First-principles data

## CdPSe3/BiTeBr van der Waals heterostructure
r²SCAN+rVV10 with HSE06 band edges results
remark: this method failed a lab check: barrier for holes
valence band offset E_v(BiTeBr) − E_v(CdPSe3): -0.684 eV

## ZrSe2/PdSe2 van der Waals heterostructure
r²SCAN+rVV10 with HSE06 band edges results
remark: this method failed a lab check: barrier for holes
valence band offset E_v(PdSe2) − E_v(ZrSe2): 0.000 eV

## HfNBr/BiTeCl van der Waals heterostructure
r²SCAN+rVV10 with HSE06 band edges results
remark: this method failed a lab check: barrier for holes
valence band offset E_v(BiTeCl) − E_v(HfNBr): -0.223 eV

## Bi2Te2Se on SnS
r²SCAN+rVV10 with HSE06 band edges results
remark: unreliable, as it has next to no gap; this method failed a lab check: barrier for holes
valence band offset E_v(SnS) − E_v(Bi2Te2Se): 0.419 eV

## PtSe2/BiTeCl van der Waals heterostructure
r²SCAN+rVV10 with HSE06 band edges results
remark: unreliable, as it has next to no gap; this method failed a lab check: barrier for holes
valence band offset E_v(BiTeCl) − E_v(PtSe2): -1.281 eV

## PbBi2Te4 on WS2
r²SCAN+rVV10 with HSE06 band edges results
remark: this method failed a lab check: barrier for holes
valence band offset E_v(WS2) − E_v(PbBi2Te4): -0.303 eV

## WS2/BiTeBr van der Waals heterostructure
r²SCAN+rVV10 with HSE06 band edges results
remark: this method failed a lab check: barrier for holes
valence band offset E_v(BiTeBr) − E_v(WS2): -1.038 eV

## BiTeBr/BiI3 van der Waals heterostructure
r²SCAN+rVV10 with HSE06 band edges results
remark: this method failed a lab check: barrier for holes
valence band offset E_v(BiI3) − E_v(BiTeBr): 0.126 eV